Simulation summary

Compound; Space group; Case; Functional; Remark; Result
ordered CdS₀.₅Se₀.₅; P3m1; Te atom occupying a Se lattice site (TeSe) (site 1 of 3), 1 out of 9; TPSS; doubtful: it includes the strain energy of another functional's geometry; substitution energy 0.55 eV
BaGeO₃(001) surface; P2₁2₁2₁; film thickness 19.3 Å; r²SCAN; -; electron affinity 1.40 eV
LuSc₂TaO₇; C222₁; -; GGA-PBE; doubtful: it includes the strain energy of another functional's geometry; energy of mixing from Lu3TaO7 and Sc3TaO7 in the C2221 structure -24.16 meV/atom
HfTi₃C₂N₂; Pmm2; neutral C vacancy (VC) (next to 6 Ti), 32-atom supercell, elemental reference states; PET-OMAD-S (machine-learned potential); -; formation energy 1.61 eV